{"compound": "SiO2", "space_group": "I41/amd", "method": "r²SCAN", "energy relative to the P3221 structure [meV/atom]": 213.4}
{"compound": "α-quartz GeO2", "method": "GGA-PBE", "energy relative to the P3221 structure [meV/atom]": 0.00}